AuIrTi (C2/m) / r²SCAN / wavelength of the reflectance dip: 460 nm / R at the reflectance dip: 50 %
InSc4GeC2 (P-6m2) / r²SCAN / wavelength of the reflectance dip: 410 nm / R at the reflectance dip: 36 %
InAu4Ti (Pmmm) / r²SCAN / wavelength of the reflectance dip: 520 nm / R at the reflectance dip: 53 %
La2IrSn (Cmcm) / r²SCAN / wavelength of the reflectance dip: 550 nm / R at the reflectance dip: 41 %
Rh6TiSc5 (Cmmm) / r²SCAN / wavelength of the reflectance dip: 430 nm / R at the reflectance dip: 34 %
PdCo8S8 (Fm-3m) / r²SCAN / wavelength of the reflectance dip: 650 nm / R at the reflectance dip: 55 %
RhMgSr (I4/mmm) / r²SCAN / wavelength of the reflectance dip: 460 nm / R at the reflectance dip: 43 %
AlCu3Y2 (P63/mmc) / r²SCAN / wavelength of the reflectance dip: 530 nm / R at the reflectance dip: 56 %
IrCaSrSi (R3m) / r²SCAN+rVV10 / wavelength of the reflectance dip: 610 nm / R at the reflectance dip: 41 %
AuPt2Sr4 (R-3m) / r²SCAN / wavelength of the reflectance dip: 570 nm / R at the reflectance dip: 30 %
MgRu6As4 (P-6m2) / r²SCAN / wavelength of the reflectance dip: 480 nm / R at the reflectance dip: 43 %
Mg2YBa (P4/mmm) / r²SCAN / wavelength of the reflectance dip: 580 nm / R at the reflectance dip: 47 %